Simulation summary

r2SCAN gives ruthenium (No. 225) ((111)[11-2] shear at a constant hydrostatic pressure of 8 GPa, other stress components relaxed, stress and strain relative to the hydrostatic state) (remark: not checked against measurements; in r2SCAN an instability sets in before the peak) an ideal shear strength τ_max (first peak of true stress vs. strain) of 25.4 GPa and an engineering shear strain at peak shear stress of 21 %.